Simulation summary

## TaSbO₅ (Pmmm)
revTPSS results
remark: doubtful: it includes the strain energy of another functional's geometry
energy relative to the Pmma ordering: 15.13 meV atom⁻¹

## TaNbN2 (Pmmn)
MACE-MPA-0 (machine-learned potential) results
energy relative to the Pmma ordering: -10.12 meV atom⁻¹